DFT results

At the r²SCAN shifted to the HSE06 gap level, K2LiReO4 in I-4 shows a photon energy hν at the 1 per micron onset of direct absorption of 3.06 eV, a calculated excess of the optical onset over the energy gap of 0.10 eV, a photon energy hν at the 10 per micron onset of direct absorption of 3.10 eV, an α_dir(589 nm) of 0.00 per μm and an ideal solar cell efficiency η (thickness L = 0.5 μm, direct absorption) of 3.3 %.
According to r²SCAN + SOC, Mn3RhTe8 in R-3m, rhombohedral has a MAE/V of 1.46 MJ/m³, an E_MAE of 0.97 meV per magnetic atom, a magnetocrystalline anisotropy field μ₀H_A of 11 T, a hardness parameter κ of 4.20, a BH_max limit of 21 kJ/m³ and a μ₀M_spin of 0.32 T.